First-principles data

DFT-PBEsol gives Nb3V3CoRh (R3, No. 146) a longitudinal speed of sound in a polycrystal of 6.360 km/s, a transverse speed of sound in a polycrystal of 3.329 km/s and an elastic Debye temperature of 455.1 K.
B3PW91 gives Rb3TeF (Pm-3m, No. 221) a longitudinal speed of sound in a polycrystal of 2.941 km/s, a transverse speed of sound in a polycrystal of 1.734 km/s and an elastic Debye temperature of 175.2 K.
MACE-MPA-0 (machine-learned potential) predicts that NbCoCuIn (F-43m, No. 216) has a longitudinal speed of sound in a polycrystal of 5.182 km/s, a transverse speed of sound in a polycrystal of 2.451 km/s and an elastic Debye temperature of 332.6 K.
DFT-PBEsol gives MnNi6Ga (P-6m2, No. 187) a longitudinal speed of sound in a polycrystal of 5.848 km/s, a transverse speed of sound in a polycrystal of 2.999 km/s and an elastic Debye temperature of 451.2 K.
DFT-PBEsol predicts that Ag3Sc2AlO6 (C2/m) has a longitudinal speed of sound in a polycrystal of 5.949 km/s, a transverse speed of sound in a polycrystal of 2.809 km/s and an elastic Debye temperature of 403.9 K.
DFT-PBEsol predicts that Mo2Co3RhCu2 (C222, No. 21) (remark: doubtful: it relaxed to a cell whose proportions differ from the given one's by over 8%) has a longitudinal speed of sound in a polycrystal of 6.273 km/s, a transverse speed of sound in a polycrystal of 3.220 km/s and an elastic Debye temperature of 468.8 K.
hybrid DFT (HSE06) predicts that W3TaMo2Al2 (Pmm2, No. 25) has a longitudinal speed of sound in a polycrystal of 5.784 km/s, a transverse speed of sound in a polycrystal of 3.284 km/s and an elastic Debye temperature of 436.4 K.
PET-OMat-S (machine-learned potential) gives Bi5Se8 (F-43m, No. 216) a longitudinal speed of sound in a polycrystal of 2.292 km/s, a transverse speed of sound in a polycrystal of 0.896 km/s and an elastic Debye temperature of 92.54 K.
DFT-PBEsol gives ordered Sr0.75Ca0.25Se (Pm-3m, No. 221) a longitudinal speed of sound in a polycrystal of 4.424 km/s, a transverse speed of sound in a polycrystal of 2.605 km/s and an elastic Debye temperature of 280.3 K.
PET-OMat-S (machine-learned potential) gives HfZrRuCo (F-43m, No. 216) a longitudinal speed of sound in a polycrystal of 4.834 km/s, a transverse speed of sound in a polycrystal of 2.438 km/s and an elastic Debye temperature of 318.1 K.
DFT-PBEsol gives CrPd2Au6 (C2/m, No. 12) (remark: not the ground state) a longitudinal speed of sound in a polycrystal of 3.756 km/s, a transverse speed of sound in a polycrystal of 1.628 km/s and an elastic Debye temperature of 216.8 K.
hybrid DFT (HSE06) predicts that NaLiMnI3Br (P1) has a longitudinal speed of sound in a polycrystal of 1.824 km/s, a transverse speed of sound in a polycrystal of 0.907 km/s and an elastic Debye temperature of 88.43 K.
DFT-PBEsol predicts that Au2AsPO8 (C2, No. 5) has a longitudinal speed of sound in a polycrystal of 2.866 km/s, a transverse speed of sound in a polycrystal of 1.600 km/s and an elastic Debye temperature of 214.8 K.
DFT-PBEsol gives NaLiScSbS4 (P2/m, No. 10) a longitudinal speed of sound in a polycrystal of 5.298 km/s, a transverse speed of sound in a polycrystal of 3.103 km/s and an elastic Debye temperature of 378.7 K.
DFT-PBEsol gives Lu8O8H3F5 (R3m) a longitudinal speed of sound in a polycrystal of 4.935 km/s, a transverse speed of sound in a polycrystal of 2.608 km/s and an elastic Debye temperature of 378.5 K.
DFT-PBEsol gives Cs4BeAsP (R3m, No. 160) a longitudinal speed of sound in a polycrystal of 2.501 km/s, a transverse speed of sound in a polycrystal of 1.335 km/s and an elastic Debye temperature of 129.8 K.
Measurements on GaSe (hexagonal, P63/mmc) find a Debye temperature of 190 K (0 K). MACE-MPA-0 (machine-learned potential) gives gallium monoselenide (Fm-3m, No. 225) a longitudinal speed of sound in a polycrystal of 4.074 km/s, a transverse speed of sound in a polycrystal of 2.229 km/s and an elastic Debye temperature of 265.1 K.
When CdS (P63mc) is measured, the Debye temperature is 215 K (from elastic constants, low-temperature limit, T = 0). When CdS (hexagonal, point group 6mm, P63mc) is measured, the longitudinal speed of sound is 4500 m/s, or 4.5 km/s (single crystal, extensional mode). When CdS (wurtzite, P63mc) is measured, the transverse speed of sound is 1.84 km/s. DFT (r2SCAN) predicts that zinc-blende CdS (F-43m) has a longitudinal speed of sound in a polycrystal of 4.199 km/s, a transverse speed of sound in a polycrystal of 1.901 km/s and an elastic Debye temperature of 217.2 K.
DFT (r2SCAN) predicts that VMnCoPt (P-1) (remark: doubtful) has a longitudinal speed of sound in a polycrystal of 5.072 km/s, a transverse speed of sound in a polycrystal of 2.899 km/s and an elastic Debye temperature of 404.2 K.
PET-OMAD-S (machine-learned potential) gives In5GaAl2N2P6 (Cm, No. 8) a longitudinal speed of sound in a polycrystal of 5.342 km/s, a transverse speed of sound in a polycrystal of 2.840 km/s and an elastic Debye temperature of 343.4 K.
MACE-MPA-0 (machine-learned potential) predicts that ZrCo2Al (Pm-3m, No. 221) has a longitudinal speed of sound in a polycrystal of 5.666 km/s, a transverse speed of sound in a polycrystal of 2.713 km/s and an elastic Debye temperature of 377.3 K.
DFT-PBEsol predicts that ordered NbMo0.5W2.5 (Immm, No. 71) has a longitudinal speed of sound in a polycrystal of 5.378 km/s, a transverse speed of sound in a polycrystal of 2.856 km/s and an elastic Debye temperature of 376.9 K.
PET-OMat-S (machine-learned potential) gives MnRhPtAl (F-43m, No. 216) (remark: doubtful: the cell is unstable against strain in DFT) a longitudinal speed of sound in a polycrystal of 4.475 km/s, a transverse speed of sound in a polycrystal of 1.718 km/s and an elastic Debye temperature of 239.2 K.
DFT-PBEsol predicts that Y4Si3GeO14 (P21, No. 4) has a longitudinal speed of sound in a polycrystal of 7.236 km/s, a transverse speed of sound in a polycrystal of 3.761 km/s and an elastic Debye temperature of 542.7 K.